Computed values

At the DFT-r2SCAN level, a dilute V impurity in NiIr3 (I4/mmm, #139) shows a vanadium heat of solution of -1.96 eV, a V dissolution enthalpy under solute-saturated conditions of 0.26 eV and a change in supercell volume due to one V atom of 1.5 Å³. According to DFT-r2SCAN, a dilute V solute in B19 MoIr (Pmma) has a vanadium heat of solution of -0.52 eV, a V dissolution enthalpy under solute-saturated conditions of 0.28 eV and a change in supercell volume due to one V atom of -1.6 Å³. According to DFT-r2SCAN, a dilute V impurity in MoRu3 (P63/mmc, #194) has a vanadium heat of solution of -0.29 eV, a V dissolution enthalpy under solute-saturated conditions of 0.45 eV and a change in supercell volume due to one V atom of -2.0 Å³. At the DFT-r2SCAN level, a dilute V impurity in ZrTi2C2 (R-3m, #166) shows a vanadium heat of solution of 0.32 eV, a V dissolution enthalpy under solute-saturated conditions of 0.32 eV and a change in supercell volume due to one V atom of -3.1 Å³. At the DFT-r2SCAN level, a dilute V solute in HfZr3N2 (P-3m1) shows a vanadium heat of solution of 0.98 eV, a V dissolution enthalpy under solute-saturated conditions of 1.12 eV and a change in supercell volume due to one V atom of -5.0 Å³. According to DFT-r2SCAN, a dilute V impurity in Ti5Al2C3 (R-3m, #166) has a vanadium heat of solution of -0.23 eV, a V dissolution enthalpy under solute-saturated conditions of 0.03 eV and a change in supercell volume due to one V atom of -4.0 Å³. At the DFT-r2SCAN level, a dilute V impurity in Ta5B6 (Cmmm, #65) shows a vanadium heat of solution of -1.19 eV, a V dissolution enthalpy under solute-saturated conditions of 0.24 eV and a change in supercell volume due to one V atom of -3.8 Å³.